Simulation summary

crystal & space group & case & theory & result \\
\hline
In2LaO6Y & No. 156 & pressurized to 9 GPa & rSCAN & CBM effective mass 0.36 m₀ \\
HfReV & No. 74 & - & PET-OMAD-S (machine-learned potential) & atomic volume 16 Å³ per atom \\